We ran DFT-PBEsol on Mn2SiSe4 in Cmmm and found that its transverse speed of sound in a polycrystal is 2.491 km/s and its elastic Debye temperature is 303.9 K.

When orthorhombic NbInSn in No. 63 is calculated with PET-OMAD-S (machine-learned potential), the formation energy is 0.0 eV per atom.

When Ta2MnRu in Fm-3m is calculated with WC, the density of states within about 0.2 eV of the Fermi level is 1.036 states/eV per atom and the mean Fermi velocity is 2.912 10⁵ m/s.

We ran DFT-HSE06 on Ga4C3 in R-3m (-1.6% biaxial strain in the (0001) plane) and found that its lowest optical phonon at the zone centre (negative if imaginary) is 103.4 cm⁻¹.